Calculated properties

When gas-phase dissociative attachment (e + SnF₄(OH₂) → F + SnF₃(OH₂)⁻, anion made up of weakly associated fragments) is calculated with CCSD(T)//ωB97X-D3(BJ) (remark: not checked against measurements), the thermochemical threshold energy at 0 K is 0.61 eV. We ran r2SCAN-D4//ωB97X-D3(BJ) on the gas-phase dissociative ionization e⁻ + As(NEt2)2(OH) → As(NEt2)(OH) + NEt2⁺ (rearranged) + 2 e⁻ (remark: not checked against measurements) and found that its thermochemical threshold energy at 0 K is 7.49 eV.